DFT results

| Formula | Space group | Functional | Result |
|---|---|---|---|
| tetragonal Hf3Fe2 | No. 123 | DFT (r2SCAN) | Hf 5d partial density of states at the Fermi level per eV per Hf atom 0.56; Fe 3d partial density of states at the Fermi level per eV per Fe atom 0.37 |
| orthorhombic Ca3AgGa | No. 63 | DFT (r2SCAN) | Ca 3d partial density of states at the Fermi level per eV per Ca atom 0.52; Ag 4d partial density of states at the Fermi level per eV per Ag atom 0.060; Ga 4s partial density of states at the Fermi level per eV per Ga atom 0.018; Ga 4p partial density of states at the Fermi level per eV per Ga atom 0.88 |
| tetragonal ZrPd5P | No. 123 | DFT (r2SCAN) | Zr 4d partial density of states at the Fermi level per eV per Zr atom 0.39; Pd 4d partial density of states at the Fermi level per eV per Pd atom 0.22; P 3p partial density of states at the Fermi level per eV per P atom 0.47 |
| monoclinic RbAgPuSeS2 | No. 11 | r2SCAN+rVV10 | Ag 4d partial density of states at the Fermi level per eV per Ag atom 0.067; Pu 6d partial density of states at the Fermi level per eV per Pu atom 0.050; Pu 5f partial density of states at the Fermi level per eV per Pu atom 1.49; Se 4p partial density of states at the Fermi level per eV per Se atom 0.25; S 3p partial density of states at the Fermi level per eV per S atom 0.031 |